Computed values

RPBE on rescaled r2SCAN geometries run on Cu (Fm-3m), Ru-Ti complex formed by replacing two Cu atoms with one Ru and one Ti, 108-site cell, d_pair = 4.40 Å, site-to-site distance 4.37 Å, 2 host neighbors in common (remark: the same calculation in r2SCAN missed its lab check on indium's pairs in Cu and Ag; the interaction reaches far, so further shells and periodic images may matter) finished: binding energy (positive if they attract) = 0.098 eV
RPBE on rescaled r2SCAN geometries run on Ru (P63/mmc), Al-Cl pair (Al on Ru's site and Cl off-centre on a vacant Ru site), 96-site supercell, 3.68 Å apart, on lattice sites 4.27 Å apart, sharing 3 host neighbours, Cl beside 3 Ru (remark: the same calculation in r2SCAN missed its lab check on indium's pairs in Cu and Ag; may include binding to the vacancy beside Cl; the interaction reaches far, so further shells and periodic images may matter) finished: binding energy (positive if they attract) = -0.074 eV
r2SCAN run on Co (Fm-3m), pair of substitutional titanium (replacing cobalt) and interstitial nitrogen atoms, cell with 108 lattice sites, defect–defect distance 3.92 Å, 1 bridging host atom, N 6-fold coordinated to Co (remark: not checked against measurements; r2SCAN overstates cobalt's moment) finished: binding energy (positive if they attract) = 0.020 eV
PBEsol on rescaled r2SCAN geometries run on Mo (Im-3m), pair of substitutional silicon (replacing molybdenum) and interstitial hydrogen atoms, 108-site supercell, pair separation 1.83 Å, 2 common host neighbors, H coordinated by 3 Mo (remark: not checked against measurements) finished: binding energy (positive if they attract) = -0.142 eV
r2SCAN run on NiSi (Pnma), Al_Si–N_Ni pair with N off-center, MnP-type structure, 96-site supercell (remark: not checked against measurements; may include binding to the vacancy beside N; the interaction reaches far, so further shells and periodic images may matter) finished: binding energy (of the most stable configuration found, positive if they attract) = 0.412 eV